With r2SCAN+rVV10, we obtain for t-ZrO2:Nd (P42/nmc) with 12.5% Nd on the cation sublattice and 3.12% charge-compensating V_O on the O sublattice (zero stress, one Zr28Nd4O62 special quasirandom structure (SQS)) a unit-cell volume per cation site of 34.38 Å^3. Calculations on polar Pca2₁ orthorhombic ZrO2 ((001) film, -2% biaxial strain, lowest-barrier unconstrained switching path found, 32 f.u.) with r2SCAN+rVV10 yield a volume per cation at the transition state of 33.08 Å^3 and a computed band gap E_g (at the transition state) of 4.43 eV. Calculations on orthorhombic Pca2₁ HfO2 with Si on 12.5% of cation sites, the dopants ordered in consecutive neighbouring cation planes perpendicular to the polar phase's a axis (stress-free Hf28Si4O64 supercell, uniform polarization switching with interchange of the polar and nonpolar layers) with r2SCAN+rVV10 yield a volume per cation at the transition state of 33.93 Å^3 and a computed band gap E_g (at the transition state) of 4.72 eV. Calculations on wurtzite AlN with 41.7% Y on the cation sublattice (zero external stress, single Al28Y20N48 SQS cell, lowest-lying free (unconstrained) switching path found, 48-f.u. cell) with r2SCAN+rVV10 yield a volume per cation at the transition state of 26.58 Å^3, a c/a (TS) of 1.535 and a computed band gap E_g (at the transition state) of 2.65 eV. Calculations on polar orthorhombic (Pca21) ZrO2 with Ba on 3.12% of the cation sites and compensating vacancies on 1.56% of the O sites ((111) thin film, in-plane biaxial strain +1%, one Zr31BaO63 quasirandom supercell, homogeneous ferroelectric switching along the polar/spacer layer-exchange path) with r2SCAN+rVV10 yield a volume per cation at the transition state of 34.56 Å^3 and a computed band gap E_g (at the transition state) of 4.26 eV. Calculations on wurtzite-type AlN ((0001) layer biaxially strained by 0%) with r2SCAN+rVV10 yield a unit-cell volume per cation site of 20.74 Å^3, a c-to-a ratio of 1.602, a ū (cell-averaged internal parameter) of 0.3817 and an average in-plane stress (positive = tensile, negative = compressive) of 0.0 GPa. Calculations on Hf0.5Zr0.5O2 in the orthorhombic Pbcn structure with 6.25% Lu and 6.25% Ta substitution on the cation sublattice (zero stress, one Hf14Zr14Lu2Ta2O64 special quasirandom structure (SQS)) with r2SCAN+rVV10 yield a unit-cell volume per cation site of 36.75 Å^3. With r2SCAN+rVV10, we obtain for Gd:ZrO2 in the antipolar Pbca phase, 6.25 cation% Gd, with compensating V_O on 1.56% of O sites (coherent with the (001) plane of the polar phase at +1% biaxial strain, in its own most stable orientation, one SQS supercell (Zr30Gd2O63)) a unit-cell volume per cation site of 34.37 Å^3 and an average in-plane stress (positive = tensile, negative = compressive) of 2.8 GPa. With r2SCAN+rVV10, we obtain for Mg-doped m-HfO2 (P21/c), 6.25 cat% Mg, with 3.12% compensating O vacancies (coherent with the (001) plane of the polar phase at 0% biaxial strain, in its own most stable orientation, one SQS supercell (Hf30Mg2O62)) a unit-cell volume per cation site of 33.99 Å^3 and an average in-plane stress (positive = tensile, negative = compressive) of -0.6 GPa. Calculations on wurtzite AlN with 8.33% Nd on the cation sublattice (unstressed, one Al44Nd4N48 SQS, uniform polarity inversion across the flat-layer hexagonal state) with r2SCAN+rVV10 (remark: 4f levels left out) yield a volume per cation at the transition state of 21.04 Å^3, a c/a (TS) of 1.283 and a computed band gap E_g (at the transition state) of 2.83 eV. With r2SCAN+rVV10, we obtain for polar orthorhombic (Pca21) HfO2 with B on 6.25% of the cation sites and compensating vacancies on 1.56% of the O sites (zero stress, one Hf30B2O63 special quasirandom structure (SQS)) a unit-cell volume per cation site of 33.09 Å^3 and a mean polar shift of the anions from ideal fluorite positions of 0.245 Å. With r2SCAN+rVV10, we obtain for t-ZrO2:Dy (P42/nmc) with 12.5% Dy on the cation sublattice and 3.12% charge-compensating V_O on the O sublattice (zero stress, one Zr28Dy4O62 special quasirandom structure (SQS)) a unit-cell volume per cation site of 33.95 Å^3. Calculations on zinc blende AlN doped with 25% Lu on the cation sites (zero stress, one Al36Lu12N48 special quasirandom structure (SQS)) with r2SCAN+rVV10 yield a unit-cell volume per cation site of 23.48 Å^3. With r2SCAN+rVV10, we obtain for planar-constrained hexagonal h-GaN with 16.7% of the cations replaced by Y (in-plane cell vectors of the wurtzite phase's (0001) plane scaled by +1% biaxial strain, one special quasi-random Ga40Y8N48 cell) a unit-cell volume per cation site of 23.89 Å^3, a c-to-a ratio of 1.511 and an average in-plane stress (positive = tensile, negative = compressive) of -11.2 GPa. Calculations on Mo-substituted orthorhombic Pca2_1 ZrO2 (Mo on 12.5% of cation sites) compensated by vacancies on 6.25% of cation sites (zero external stress, single Zr26Mo4O64 SQS cell, lowest-lying free (unconstrained) switching path found, 32-f.u. cell) with r2SCAN+rVV10 yield a volume per cation at the transition state of 34.49 Å^3 and a computed band gap E_g (at the transition state) of 2.62 eV. Calculations on wurtzite GaN with Sc on 25% of the cation sites ((0001) film at -3% biaxial strain, one quasi-random Ga36Sc12N48 cell, uniform polarization reversal through the layered hexagonal structure) with r2SCAN+rVV10 yield a volume per cation at the transition state of 23.87 Å^3, a c/a (TS) of 1.732 and a computed band gap E_g (at the transition state) of 2.34 eV.